Computed values

compound  space group  case  functional  remark  result
cubic ScTiCo2  #225  -  r²SCAN  doubtful  calculated band gap 0.00 eV
orthorhombic Mg2AgGaS4  #42  -  evGW0@r2SCAN  -  lowest photon energy hν with α ≥ 10 μm⁻¹ 4.671 eV; reflectivity R(λ = 589 nm) 13.81 %; RI at 589 nm 2.183; extinction coefficient κ (λ = 589 nm) 0.000; RI at 193 nm 2.579; extinction coefficient κ (λ = 193 nm) 0.851
monoclinic In2Ga2S3Te  #6  -  r²SCAN  -  cell length a 4.950 Å; lattice constant b 3.921 Å; unit-cell parameter c 10.40 Å
tetragonal Sr2AuGa4Ge3  #115  Ag atom occupying an Au lattice site, 1/4 substitution  r²SCAN  -  ΔE_sub 0.75 eV
molybdenite (MoS2)  #194  Pt atom occupying a Mo lattice site, 1/8 substitution  rVV10  -  ΔE_sub 4.27 eV
rhombohedral BaTiO3  -  Mg atom occupying a Ti lattice site, 1/7 substitution  WC  -  total magnetization of the cell 2 Bohr magnetons; largest atomic spin magnetic moment 0.120 Bohr magnetons
monoclinic Ga5N2As3  #5  neutral As vacancy (site 1 of 2), 30-site supercell, all Δμ = 0 relative to the elemental phases  r2SCAN+D3(BJ)  -  E_form 3.59 eV
monoclinic Li2IrI5Br  #8  -  r2SCAN+D3(BJ)  doubtful: a missing or small moment may come from starting with too little spin, or none  calculated band gap 0.00 eV